A Zn atom (neighbours O at 1.94, 1.94 and 2.05 Å; H at 1.62 Å; nearest metal Zn at 2.93 Å; 1.62 Å from the defect) at an O vacancy holding one H (charge -1; as H on metal; the missing O was bonded to 5 Zn; nearest metals Zn at 2.0 Å, Zn at 2.0 Å, Zn at 2.2 Å, Zn at 2.4 Å and Zn at 2.5 Å) in a-Ga-Zn-O (cation ratio Ga:Zn = 1:5) was studied in r2SCAN (remark: such values missed their lab check; a learned potential made the glass; it may ionize in a larger cell; metals trap two of the electrons, and in HSE06 such forms are almost never as stable as charge +1), where its ⁶⁷Zn quadrupolar coupling constant C_Q equals 20.0 MHz and its asymmetry η_Q of the quadrupole coupling tensor equals 0.36.
Within r²SCAN with semicore states, a Zn atom (bonded to 4 O at 1.86 to 2.28 Å) in a-Ga-Zn-O (cation ratio Ga:Zn = 1:2) (melt-quench model no. 3, without defects) (remark: such values missed their lab check; a learned potential made the glass) is found to have a ⁶⁷Zn quadrupolar coupling constant C_Q of 37.6 MHz.
A Zn atom (bonded to 4 O; 3.95 Å from the defect) at two interstitial H from a split H2 (charge 0; as one H on metal and a hydroxyl; the metals nearest to either H are Zn at 1.7 Å, Zn at 1.7 Å, Zn at 2.3 Å, Zn at 2.4 Å and Zn at 2.6 Å) in a-In-Zn-O (cation ratio In:Zn = 1:5) was studied in HSE06 on r²SCAN geometries (remark: such values missed their lab check; a learned potential made the glass), where its ⁶⁷Zn quadrupolar coupling constant C_Q equals -26.6 MHz.
A Zn atom (bonded to 4 O; 3.54 Å from the defect) at an O vacancy holding one H (charge +1; as H on metal; the missing O was bonded to 1 In and 3 Zn; nearest metals Zn at 2.0 Å, Zn at 2.1 Å, In at 2.4 Å, Zn at 2.8 Å and Zn at 3.4 Å) in a-In-Zn-O (cation ratio In:Zn = 1:3) was studied in r2SCAN (remark: such values missed their lab check; a learned potential made the glass), where its ⁶⁷Zn quadrupolar coupling constant C_Q equals 22.7 MHz and its asymmetry η_Q of the quadrupole coupling tensor equals 0.56.